Computed values

Compound	Symmetry	Theory	Result
Cs3B3Se10	P-1	r2SCAN+rVV10	compression modulus 19 GPa
La3Mg2Ga9	Immm	GGA-PBEsol	compression modulus 69 GPa
Cs2ZnSnTe4	I-42m	r2SCAN+rVV10	compression modulus 20 GPa
Ba3Ti3O8 (barium titanium oxide)	C2/m	r2SCAN, from the optical spectrum	intraband plasma energy ħω_p 1.83 eV